Computed values

1. K2RuO4 (Pnma): r²SCAN volumetric mass density 3.22 g/cm3, energy relative to competing phases 33 meV atom⁻¹, cohesive energy 4.24 eV atom⁻¹
2. Y$_6$MoO$_{12}$ (R$\bar{3}$, no. 148): r²SCAN volumetric mass density 5.33 g/cm3, energy relative to competing phases -1 meV atom⁻¹, cohesive energy 6.95 eV atom⁻¹
3. LaZn$_3$As$_3$ (Pnma, no. 62): r2SCAN+D4 heat of formation -0.72 eV atom⁻¹
4. Mg$_4$TeSe$_2$S (R3m, no. 160): HSE computed smallest direct gap 1.89 eV, computed band gap including spin-orbit coupling 0.75 eV